DFT results

## TaAl3 (space group Pmmn)
r²SCAN results
sunlight absorbed by an opaque piece: 46 %
daylight through a 10 nm film: 14 %
width of hyperbolic range: 0.00 eV
mean interband ε2 from 800 to 2500 nm: 22

## cubic Y4Si3 (space group #220)
r²SCAN results
sunlight absorbed by an opaque piece: 50 %
daylight through a 10 nm film: 32 %
mean interband ε2 from 800 to 2500 nm: 27

## monoclinic V4Cu3S8 (space group #8)
r²SCAN results
sunlight absorbed by an opaque piece: 66 %
daylight through a 10 nm film: 42 %
width of hyperbolic range: 0.00 eV
mean interband ε2 from 800 to 2500 nm: 10

## Co2Se3 (space group R-3c)
r²SCAN results
sunlight absorbed by an opaque piece: 49 %
daylight through a 10 nm film: 21 %
width of hyperbolic range: 0.00 eV
mean interband ε2 from 800 to 2500 nm: 24

## TiSnSe3 (space group P21/m)
r2SCAN+rVV10 results
sunlight absorbed by an opaque piece: 60 %
daylight through a 10 nm film: 45 %
width of hyperbolic range: 0.00 eV
mean interband ε2 from 800 to 2500 nm: 16

## monoclinic PtNb2S5 (space group #12)
r²SCAN results
sunlight absorbed by an opaque piece: 63 %
daylight through a 10 nm film: 45 %
width of hyperbolic range: 0.00 eV
mean interband ε2 from 800 to 2500 nm: 16

## tetragonal ZnAg2GeTe4 (space group #121)
r2SCAN+rVV10 results
sunlight absorbed by an opaque piece: 69 %
daylight through a 10 nm film: 58 %
width of hyperbolic range: 0.00 eV
mean interband ε2 from 800 to 2500 nm: 5.6

## orthorhombic RhBa2P (space group #38)
r2SCAN+rVV10 results
sunlight absorbed by an opaque piece: 56 %
daylight through a 10 nm film: 31 %
width of hyperbolic range: 0.00 eV
mean interband ε2 from 800 to 2500 nm: 10

## orthorhombic CoTiAs (space group #62)
r²SCAN results
sunlight absorbed by an opaque piece: 44 %
daylight through a 10 nm film: 20 %
width of hyperbolic range: 0.00 eV
mean interband ε2 from 800 to 2500 nm: 38

## hexagonal Ga3Ir2RhTi3 (space group #189)
r²SCAN results
sunlight absorbed by an opaque piece: 45 %
daylight through a 10 nm film: 14 %
width of hyperbolic range: 0.00 eV
mean interband ε2 from 800 to 2500 nm: 20

## CoInSn2Te (space group P4/mmm)
r2SCAN+rVV10 results
sunlight absorbed by an opaque piece: 44 %
daylight through a 10 nm film: 10 %
width of hyperbolic range: 0.00 eV
mean interband ε2 from 800 to 2500 nm: 14

## Ba2Sc2Si2O (space group I4/mmm)
r2SCAN+rVV10 results
sunlight absorbed by an opaque piece: 58 %
daylight through a 10 nm film: 36 %
width of hyperbolic range: 0.00 eV
mean interband ε2 from 800 to 2500 nm: 16

## cubic InPd6NaO8 (space group #200)
r²SCAN results
sunlight absorbed by an opaque piece: 63 %
daylight through a 10 nm film: 40 %
mean interband ε2 from 800 to 2500 nm: 8.8

## LiScGe (space group P-62m)
r²SCAN results
sunlight absorbed by an opaque piece: 49 %
daylight through a 10 nm film: 20 %
width of hyperbolic range: 0.00 eV
mean interband ε2 from 800 to 2500 nm: 15

## tetragonal Gd2Ba3O7 (space group #139)
r²SCAN results
sunlight absorbed by an opaque piece: 59 %
daylight through a 10 nm film: 94 %
width of hyperbolic range: 0.41 eV
mean interband ε2 from 800 to 2500 nm: 9.8

## monoclinic VBaN3 (space group #11)
r²SCAN results
sunlight absorbed by an opaque piece: 64 %
daylight through a 10 nm film: 45 %
width of hyperbolic range: 0.00 eV
mean interband ε2 from 800 to 2500 nm: 6.5

## monoclinic SnYTe3 (space group #12)
r2SCAN+rVV10 results
sunlight absorbed by an opaque piece: 57 %
daylight through a 10 nm film: 23 %
width of hyperbolic range: 0.00 eV
mean interband ε2 from 800 to 2500 nm: 3.2

## cubic AuMnSb (space group #216)
r²SCAN results
sunlight absorbed by an opaque piece: 50 %
daylight through a 10 nm film: 23 %
mean interband ε2 from 800 to 2500 nm: 21

## NaTlTe2 (space group P-6m2)
r2SCAN+rVV10 results
sunlight absorbed by an opaque piece: 68 %
daylight through a 10 nm film: 72 %
width of hyperbolic range: 0.00 eV
mean interband ε2 from 800 to 2500 nm: 14

## La4Pb3 (space group I-43d)
r²SCAN results
sunlight absorbed by an opaque piece: 52 %
daylight through a 10 nm film: 29 %
mean interband ε2 from 800 to 2500 nm: 26

## monoclinic ordered TlAgSe1.5S0.5 (space group #5)
r2SCAN+rVV10 results
sunlight absorbed by an opaque piece: 68 %
daylight through a 10 nm film: 49 %
width of hyperbolic range: 0.00 eV
mean interband ε2 from 800 to 2500 nm: 6.4

## WC-type tantalum(III) nitride
r²SCAN results
sunlight absorbed by an opaque piece: 60 %
daylight through a 10 nm film: 32 %
width of hyperbolic range: 0.00 eV
mean interband ε2 from 800 to 2500 nm: 6.3

## monoclinic BiLa4Sb2P (space group #10)
r2SCAN+rVV10 results
sunlight absorbed by an opaque piece: 62 %
daylight through a 10 nm film: 43 %
width of hyperbolic range: 0.00 eV
mean interband ε2 from 800 to 2500 nm: 11

## orthorhombic SbSe (space group #44)
r2SCAN+rVV10 results
sunlight absorbed by an opaque piece: 53 %
daylight through a 10 nm film: 28 %
width of hyperbolic range: 0.00 eV
mean interband ε2 from 800 to 2500 nm: 20